formula  case  theory  remark  BE(Si 2p3/2) relative to E_vac of the surface prior to adsorption (single-line experimental calibration) [eV]  XPS chemical shift of Si 2p3/2 from the substrate component [eV]
clean Si(100)-p(2×2) surface with asymmetric dimers  surface Si atom (bonded to 3 Si, and to O of the adsorbate; 0.3 Å below the adsorbate-free surface's top heavy atom) beside reacted SOCl2 (split into OS (on Si) and 2 × Cl (on Si)), 0.85 nm⁻² coverage  PBEsol ΔSCF on r2SCAN+rVV10 geometries  its lab check passed, but had no case like this; other products may be lower  105.10  0.75